r2SCAN meta-GGA run on Σ13 (001) twist grain boundary in fcc Rh (remark: this method missed its lab check) finished: specific grain boundary energy = 1.195 J m⁻², excess volume divided by interface area, δV = 0.24 angstrom
RPBE run on 80° (-8 5 3 1)/(1 3 -4 -11) asymmetric GB in hcp Ru (remark: not checked against measurements) finished: specific grain boundary energy = 1.6 J m⁻²
r2SCAN meta-GGA run on Σ5 (001) twist grain boundary in bcc Mo (remark: this method missed its lab check) finished: specific grain boundary energy = 2.285 J m⁻², excess volume divided by interface area, δV = 0.18 angstrom
RPBE run on (55-1)/(117)[1-10] asymmetric tilt CSL boundary (Σ = 3) in B1-phase TaC (remark: not checked against measurements; a lower structure may exist) finished: interfacial energy of the grain boundary = 1.635 J m⁻²
r2SCAN meta-GGA run on (-103) twin boundary in monoclinic HfO2 (remark: not checked against measurements; a lower structure may exist; may depend on the cell's size) finished: interfacial energy of the grain boundary = 1.558 J m⁻², V_exc/A = 0.63 angstrom
r2SCAN meta-GGA run on Σ51 (551)[1-10] symmetric tilt grain boundary in fluorite NiSi2 (remark: not checked against measurements) finished: specific grain boundary energy = 0.737 J m⁻², excess volume divided by interface area, δV = 0.25 angstrom
r2SCAN meta-GGA run on Σ43 (761)[-111] symmetric tilt grain boundary in fcc Cu (remark: this method missed its lab check) finished: specific grain boundary energy = 0.727 J m⁻², excess volume divided by interface area, δV = 0.22 angstrom
HSE06 hybrid DFT run on the (101) twin boundary in monoclinic ZrO2 (remark: not checked against measurements; a lower structure may exist) finished: interfacial energy of the grain boundary = 0.546 J m⁻²